InGaZnO<sub>4</sub> (amorphous, low density, 5.53 g/cm³), O atom (bonded to 1 In, 1 Ga and 1 Zn; 2.83 Å from the defect) (the lower in shift of 2 such) at an O vacancy holding two H (charge 0; as two H on metals; the missing O was bonded to 3 In and 1 Ga; nearest metals Ga at 1.9 Å, In at 2.3 Å, In at 2.4 Å, In at 2.8 Å and Zn at 3.3 Å) / DFT-r2SCAN (remark: not checked against measurements; a learned potential made the glass; includes a lasting rearrangement of the glass; with the core hole its sign may differ) / O 1s BE shift (initial state only) vs. mean O BE of the defect-free film -0.46 eV / O 1s BE shift (initial state only, same atom, defective minus pristine) 0.08 eV
the reaction Cu(hfac)(cod)(g) + 18/5 H2O(g) → Cu(s) + cod(g) + 14/5 CO2(g) + 11/10 C2H2(g) + 6 HF(g), cod: 1,5-cyclooctadiene, hfac: hexafluoroacetylacetonate / r2SCAN+rVV10//rev-vdW-DF2 (remark: this method missed its lab check, putting depositions too far uphill) / ΔE<sub>elec</sub> of reaction 1.39 eV / free energy change of the reaction at 200 °C, 1 bar of each gas -3.51 eV / free energy change of the reaction at 300 °C, 1 bar of each gas -4.45 eV / free energy change of the reaction at 400 °C, 1 bar of each gas -5.39 eV
the reaction SiCl4* → SiCl3* + Cl* on Si-terminated Mo3Si(110) precovered with 4.4 Cl per nm², 1.35 nm² cell / rev-vdW-DF2 (remark: this method missed its lab check on clean surfaces' barriers; DFT didn't follow the whole path; it binds differently on the clean surface; the clean surface's value is doubtful) / ΔΔE_TS (covered − clean, each vs. gas phase) -0.10 eV
(10-10) slab in vacuum with 6 cation layers cleaved from bulk wurtzite GaN (space group P6_3mc), 2×1 cell, bare, 1 Al_Ga per 33 Å² cell, dopants in the outermost cation layer / one-shot HSE06 on r2SCAN+rVV10 orbitals and geometries (remark: not checked against measurements; the k-mesh can miss a band edge) / ionization potential (IP) at the face nearest the dopants 6.42 eV / ionization energy (IE) on the side opposite the dopants 6.51 eV / electron affinity of the surface near the dopants 3.51 eV / electron affinity (E<sub>vac</sub> − E<sub>C</sub>), far face 3.60 eV / computed band gap E<sub>g</sub> (counting any surface states) 2.91 eV
AlN(0001) with 75% F coverage relative to the top-layer Al sites, surface Al atom (bonded to 3 N; 2.0 Å below the adsorbate-free surface's top heavy atom) beside intact adsorbed acetylacetone (enol), surface concentration Γ = 1.00 nm⁻² / r2SCAN ΔSCF on r2SCAN+rVV10 geometries (remark: its lab check passed, but had no case like this; the slab has an unscreened polarization field; the slab's own field lowers the top's lines by roughly 0.55 eV against the substrate's; its calibration, in a metal, may not carry over; a bond of the surface opens) / Al 2p3/2 binding energy (referenced to the vacuum level of the adsorbate-free surface, calibrated to one measured line) 80.73 eV
H loss from adsorbed CH<sub>3</sub>OH to give CH<sub>3</sub>O* and H* on Ir(211) after preadsorption of 1.6 C5H5 per nm², 1.82 nm² of surface per periodic cell / RPBE//rev-vdW-DF2 / barrier height from the adsorbed reactant to the transition state 0.49 eV / E<sub>a</sub>,rev (from separately adsorbed products) 1.20 eV
amorphous-phase GaF<sub>3</sub>, reaction Ga* + F* + H(Me2amd)(g) → Ga(Me2amd)* + HF(g) (Me2amd = N,N'-dimethylacetamidinate) at a top Ga atom (originally bonded to 5 F), simulation cell with a 1.39 nm² cross-section parallel to the surface / ωB97M-V//r2SCAN+rVV10 (remark: not checked against measurements; one site of one small amorphous model) / reaction energy of ligand uptake -0.79 eV
bare Re(0001), ordered monolayer of the thiol C18H38S (R-SH → RS* + ½ H2, R = octadecyl), 5.08 molecules per nm², 1 per cell / rev-vdW-DF2 (remark: this kind of calculation missed its lab check; such tilts were far too large) / chain tilt angle from the surface normal 28 deg
α-quartz silica, phosphorus-vacancy pair (PSi–VSi), spin magnetic moments of 1 and 0 μB in charge states 0 and -1, respectively, metastable in charge state -1 / HISS (remark: other motions may carry the capture; one vibration describes it poorly; such barriers missed their lab check, and real ones can be far lower) / E<sub>b</sub> (Marcus), electron capture, q = 0 0.26 eV
gaseous SeBr, name: selenium monobromide / G0W0@ωB97X-D3(BJ)//ωB97X-D3(BJ) (remark: not checked against measurements) / vertical ionization energy from occupied level 7 (counted from the HOMO, degenerate levels as one) 13.2 eV / vertical ionization energy from occupied level 8 (counted from the HOMO, degenerate levels as one) 13.5 eV / vertical ionization energy from occupied level 9 (counted from the HOMO, degenerate levels as one) 20.6 eV / vertical ionization energy from occupied level 10 (counted from the HOMO, degenerate levels as one) 21.6 eV / vertical ionization energy from occupied level 11 (counted from the HOMO, degenerate levels as one) 25.6 eV
clean ruthenium (10-10) surface, ordered monolayer of the carboxylic acid C13H26O2 (R-COOH → RCOO* + ½ H2, R = dodecyl), 3.49 molecules/nm², 2 per cell / optB88-vdW on rev-vdW-DF2 geometries (remark: not checked against measurements) / reaction energy per molecule relative to the uncoated surface and gas-phase molecules (negative = favorable) -3.19 eV
reaction Si2H6* → 2 SiH3* on Ni-terminated δ-Ni2Si(100) (axes b < a < c) precovered with 13.4 Si per nm², 1.05 nm² of surface per periodic cell / harmonic transition-state theory on r2SCAN+rVV10//rev-vdW-DF2 (remark: the same calculation in rev-vdW-DF2 missed its lab check on clean surfaces' barriers) / log10 of the rate constant of the forward reaction in s⁻¹ at 200 °C -1.1 / log10 of the rate constant of the forward reaction in s⁻¹ at 300 °C 1.2 / log10 of the rate constant of the forward reaction in s⁻¹ at 400 °C 2.8 / base-10 logarithm of the reactive sticking coefficient at 300 °C -10.4
amorphous In-Ga oxide (In:Ga = 1:5), Ga atom (bonded to 4 O at 1.81 to 1.90 Å) (the lower in coupling of 2 such), defect-free, quenched sample 3 / HSE06 on r2SCAN geometries (remark: such values missed their lab check; a learned potential made the glass) / C_Q(⁷¹Ga) -24.6 MHz
amorphous gallium zinc oxide with an atomic Ga:Zn ratio of 5:1, Ga atom (bonded to 5 O; to 6 O without the defect; 3.85 Å from the defect) at interstitial H (charge -1; as a hydroxyl; nearest metals Zn at 2.2 Å, Ga at 2.6 Å, Ga at 2.7 Å, Ga at 2.8 Å and Ga at 2.9 Å) / HSE06 on r2SCAN geometries (remark: such values missed their lab check; a learned potential made the glass; metals trap two of the electrons; includes a lasting rearrangement of the glass) / C_Q(⁷¹Ga) 25.0 MHz
aminated monoclinic HfO2(001), with 3.8 bridging NH2 and 3.8 bridging OH per nm², then modified (added HF: 5.7 per nm²), recoil ejection of F from the surface, T = 0 K, cell area A = 1.06 nm², outward recoil ⊥ surface, F bound to 1 surface Hf, height −2.32 Å relative to the topmost atom / RPBE on r2SCAN geometries (remark: not checked against measurements) / frozen-geometry removal energy E<sub>rem</sub> of neutral F 6.88 eV
aqueous-phase scission of the aluminum–phosphorus bond in AlCl2(H2O)-PH2 (a molecular model for AlP) by H3PO4, explicit solvation by 3 further H2O, 1 mol dm⁻³ etchant, mechanism in which the metal first coordinates the new ligand / PBE0-D3(BJ)/SMD//B3LYP-D4 (remark: this method missed its lab check; includes the metal's uptake of water; the metal may hold too few waters) / product-complex free energy at 25 °C, referenced to the free reactants -98.7 kJ mol⁻¹